First-principles data

Formula	Symmetry	Case	Theory	Theoretical energy band gap [eV]
CaPd$_2$Sn intermetallic	Pmmn	(010) face, 10.2 Å film	DFT-HSE06	0.00
TiFeCuAl intermetallic	F$\bar{4}$3m	(110) face, 16.6 Å film	DFT-HSE06	0.00